Calculated properties

[r²SCAN-D4//ωB97X-D3(BJ)] the gas-phase dissociative ionization e⁻ + SFCl → SF⁺ + Cl + 2 e⁻ (remark: not checked against measurements): Eth (thermochemical, 0 K) = 12.88 eV
[B2GP-PLYP-D3(BJ)//ωB97X-D3(BJ)] the gas-phase dissociative electron attachment e⁻ + BH(NH2)2 → B(NH2)2⁻ + H (remark: not checked against measurements): Eth (thermochemical, 0 K) = 4.52 eV
[B2GP-PLYP-D3(BJ)//ωB97X-D3(BJ)] gas-phase dissociative electron attachment e⁻ + SiMe3(NEtMe) → SiMe3 + NEtMe⁻ (remark: not checked against measurements): Eth (thermochemical, 0 K) = 3.44 eV
[B2GP-PLYP-D3(BJ)//ωB97X-D3(BJ)] gas-phase DEA reaction HfCl3(OH) + e⁻ → HfCl2(OH)⁻ + Cl (remark: not checked against measurements): Eth (thermochemical, 0 K) = 4.23 eV